First-principles data

a 6-atom Co cluster on α-cristobalite SiO₂(101) at 4.9 Cl nm⁻² (most stable cluster geometry obtained, surface reaction not included) was studied in r2SCAN+rVV10 (remark: this method missed its lab check; rests on an intact structure that is metastable against reacting with the surface), where its E_bind per atom, free-atom reference (positive = stable) equals 2.55 eV, its fragmentation energy into adsorbed clusters of 4 and 2 atoms equals 4.21 eV and its fragmentation energy into adsorbed clusters of 3 and 3 atoms equals 4.56 eV.
Within DFT (PBEsol), a 4-atom Sb cluster on TiN(111), with a full layer of F in the places of the next N (lowest form found, unreacted with the surface) (remark: the same calculation in r2SCAN+rVV10 missed its lab check; an idealized termination) is found to have an E_bind per atom, free-atom reference (positive = stable) of 2.64 eV and a fragmentation energy into adsorbed clusters of 2 and 2 atoms of 3.47 eV.
a 6-atom Sn cluster on monolayer 1T-PtSe2 (lowest form found, unreacted with the surface) was studied in DFT (PBEsol) (remark: the same calculation in r2SCAN+rVV10 missed its lab check; the program warned about an electronic state), where its E_bind per atom, free-atom reference (positive = stable) equals 3.03 eV.